| crystal | space group | system | theory | remark | result | measured |
|---|---|---|---|---|---|---|
| rhombohedral perovskite LAO | - | calcium atom occupying a lanthanum lattice site, lowest-energy structure taken separately for each charge | DD-r2SCAN | not checked against measurements | trap level Et − Ev (0/-1) 0.67 eV | - |
| Al7BN8 | #8 | arsenic at an interstitial site, ordered phase of the alloy | r2SCAN with HSE06 band edges | a lower state may be missing; the host's gap may be too narrow | trap level Et − Ev (+1/-1) 3.38 eV; trap depth Ec − Et (+1/-1) 1.71 eV; trap level Et − Ev (-1/-3) 4.25 eV; trap depth Ec − Et (-1/-3) 0.84 eV | - |
| YAG (YAG) | #230 | silver atom occupying an yttrium lattice site | DD-RSH-CAM | less sure for a partly filled d or f shell; the host's gap may be too wide | trap level Et − Ev (+1/0) 2.03 eV; trap depth Ec − Et (+1/0) 6.05 eV; trap level Et − Ev (0/-1) 2.47 eV; trap depth Ec − Et (0/-1) 5.61 eV; trap level Et − Ev (-1/-2) 3.74 eV; trap depth Ec − Et (-1/-2) 4.34 eV | - |
| 4H-silicon carbide | - | silicon–fluorine defect pair (Si_C–F_i), hexagonal C site, spin moment 0 μB in charge state +1 and 1 μB in charge state 0, metastable in charge state +1 | HISS | one charge is never the lowest (negative U); this method missed its lab check | trap level Et − Ev (+1/0) 2.27 eV; trap depth Ec − Et (+1/0) 1.41 eV | - |
| ordered In0.25Al0.75P | #215 | zinc at an interstitial site, ordered phase of the alloy | HSE06 | a lower state may be missing; a less sure level; may be too deep; a charge may not be stable; the host's gap may be too narrow; this method missed its lab check | trap level Et − Ev (+2/+1) 1.73 eV; trap depth Ec − Et (+2/+1) 0.67 eV; trap level Et − Ev (+1/0) 1.90 eV; trap depth Ec − Et (+1/0) 0.51 eV | - |
| an extra Ni atom in amorphous Y2O3 | - | mean over cells' lowest sites | PBEsol on r2SCAN geometries | not checked against measurements; a learned potential made the glass; an electronic state is unsure | trap level Et − Ev (+3/+2) 0.24 eV; trap level Et − Ev (+2/+1) 1.40 eV | - |
| ordered In0.75Al0.25As | #215 | iodine atom occupying an arsenic lattice site, ordered phase of the alloy | HSE06 + a hydrogenic model with r2SCAN's band mass | spin-orbit coupling matters here, and is left out | trap level Et − Ev (+2/+1) 1.02 eV; trap depth Ec − Et (+2/+1) 0.02 eV; trap level Et − Ev (+1/0) 1.04 eV; trap depth Ec − Et (+1/0) 0.00 eV | - |
| alpha-arsenic selenide | - | nickel atom occupying an arsenic lattice site, site 4e (3 × Se, mean bond length 2.42 Å) | G0W0 from r2SCAN + r2SCAN+rVV10 relaxation energies | less sure for a partly filled d or f shell; not converged with the cell's size; not checked against measurements | trap level Et − Ev (+1/0) 0.36 eV | - |
| rutile (titanium dioxide) | - | zinc atom occupying a titanium lattice site, spin state with total moment 1 μB for defect charge -1 and 0 μB for defect charge -2 | HISS | one charge is never the lowest (negative U); depends on the cell's size; the host itself traps this carrier about as well; this method missed its lab check | trap level Et − Ev (-1/-2) 0.88 eV; trap depth Ec − Et (-1/-2) 3.28 eV | - |
| wurtzite beryllium oxide | #186 | platinum at an interstitial site | DD-RSH-CAM | a lower state may be missing; spin-orbit coupling matters here, and is left out; less sure for a partly filled d or f shell; the host's gap may be too wide; this method missed its lab check | trap level Et − Ev (+4/+3) 3.12 eV; trap depth Ec − Et (+4/+3) 8.54 eV; trap level Et − Ev (+3/+2) 3.67 eV; trap depth Ec − Et (+3/+2) 7.99 eV; trap level Et − Ev (+2/+1) 4.00 eV; trap depth Ec − Et (+2/+1) 7.66 eV | - |
| ordered Mg0.5Zn0.5O | #26 | carbon at an interstitial site, ordered phase of the alloy | r2SCAN with HSE06 band edges | a lower state may be missing; a charge may not be stable; the host's gap may be too narrow | trap level Et − Ev (+2/+1) 2.34 eV; trap depth Ec − Et (+2/+1) 1.52 eV | - |
| Pt on S's site in free-standing monolayer 1T-SnS2 | - | - | rev-vdW-DF2 | one charge is never the lowest in HSE06 (negative U); such values missed their lab check | trap level Et − Ev (+2/+1) 0.46 eV; trap depth Ec − Et (+2/+1) 1.02 eV; Fermi-level position of the +2/+1 charge-state transition, with the vacuum level as zero -6.48 eV; trap level Et − Ev (+1/0) -0.01 eV; trap depth Ec − Et (+1/0) 1.49 eV; Fermi-level position of the +1/0 charge-state transition, with the vacuum level as zero -6.95 eV | - |
| an extra Ir atom in organosilicate glass (SiCOH) with one methyl group to three Si | - | mean over cells' lowest sites | r2SCAN | not checked against measurements; the glass is a bond-switching model; inside a band | trap level Et − Ev (+2/+1) -0.29 eV | - |
| sphalerite (zinc sulphide) | - | arsenic atom occupying a zinc lattice site | r2SCAN with HSE06 band edges | a charge may not be stable; an unsure finite-size correction; the host's gap may be too narrow | trap level Et − Ev (+3/+2) 0.00 eV; trap depth Ec − Et (+3/+2) 3.37 eV | - |
| zinc-blende ZnSe | F-43m | Cr on Zn's site, net spin 3 μB at charge +1 and 4 μB at charge 0 | HSE06 | - | trap level Et − Ev (+1/0) 0.46 eV; trap depth Ec − Et (+1/0) 1.96 eV | ZnSe (F-43m): defect level above the valence band 0.44 eV (for Cr, single donor (0/+)) |
| zinc-blende gallium arsenide | #216 | arsenic–copper defect pair (As_Ga–Cu_Ga), lowest-energy structure taken separately for each charge | DD-r2SCAN | - | trap level Et − Ev (0/-1) 0.96 eV; ∂(ε(0/-1) − E_VBM)/∂P 23 meV/GPa; d(EC − ET)/dp, 0/-1 level 91 meV/GPa | - |
| anosovite-type tantalum(V) nitride | - | fluorine at an interstitial site | r2SCAN with HSE06 band edges | a lower state may be missing; the guest may have taken a host atom's site; an unsure finite-size correction | trap level Et − Ev (+5/+3) 0.68 eV; trap depth Ec − Et (+5/+3) 1.59 eV | - |
| InAlP2 | P-4m2 | Nb on Al's site | DD-RSH-CAM | less sure for a partly filled d or f shell | trap level Et − Ev (+1/0) 0.83 eV; trap depth Ec − Et (+1/0) 1.55 eV; trap level Et − Ev (0/-1) 2.17 eV; trap depth Ec − Et (0/-1) 0.21 eV | - |
| ordered Mg0.25Zn0.75Se | #215 | carbon atom occupying a magnesium lattice site, ordered phase of the alloy | r2SCAN with HSE06 band edges | a charge may not be stable; the host's gap may be too narrow | trap level Et − Ev (+1/0) 1.38 eV; trap depth Ec − Et (+1/0) 1.26 eV; trap level Et − Ev (0/-1) 1.49 eV; trap depth Ec − Et (0/-1) 1.15 eV; trap level Et − Ev (-1/-2) 2.35 eV; trap depth Ec − Et (-1/-2) 0.28 eV | - |
| In-for-Se substitution in a freestanding 1T-phase PtSe2 monolayer | - | - | r2SCAN+rVV10 with spin–orbit coupling | an unsure charge correction; such values missed their lab check | trap level Et − Ev (-1/-2) 2.04 eV; trap depth Ec − Et (-1/-2) -0.64 eV; Fermi-level position of the -1/-2 charge-state transition, with the vacuum level as zero -3.71 eV | - |
| α-aluminum oxide | - | rhenium atom occupying an aluminum lattice site, lowest-energy structure taken separately for each charge | DD-r2SCAN | not checked against measurements | trap level Et − Ev (+1/0) 5.84 eV; ∂(ε(+1/0) − E_VBM)/∂P 4 meV/GPa; d(EC − ET)/dp, +1/0 level 46 meV/GPa | - |
| adsorbed nickel atom on freestanding single-layer arsenene (β phase) | - | - | HSE06 | such values missed their lab check | trap level Et − Ev (0/-1) 2.12 eV; trap depth Ec − Et (0/-1) 0.15 eV; Fermi-level position of the 0/-1 charge-state transition, with the vacuum level as zero -3.74 eV | - |
| P_Cl defect in a free-standing BiOCl monolayer | - | - | r2SCAN+rVV10 with spin–orbit coupling | a shallow level, mostly set by the cell's size; depends on the cell's size; one charge is never the lowest in HSE06 (negative U); such values missed their lab check | trap level Et − Ev (+2/+1) 3.01 eV; trap depth Ec − Et (+2/+1) -0.16 eV; Fermi-level position of the +2/+1 charge-state transition, with the vacuum level as zero -4.73 eV | - |
| GaAl3P4 | P-43m | Sb on Al's site, an ordered alloy | HSE06 | - | trap level Et − Ev (+2/+1) 1.28 eV; trap depth Ec − Et (+2/+1) 1.02 eV; trap level Et − Ev (+1/0) 1.70 eV; trap depth Ec − Et (+1/0) 0.61 eV | - |